Simulation summary

According to r2SCAN+rVV10 on rescaled rev-vdW-DF2 geometries, a layer of atomic F on the stepped Mo(321) surface (5.4 F atoms/nm²) (remark: the same calculation in rev-vdW-DF2 missed its lab check on pure metals) has a mean adsorption energy per F atom (F taken from gaseous HF minus ½ H2, negative if exothermic) of -2.16 eV.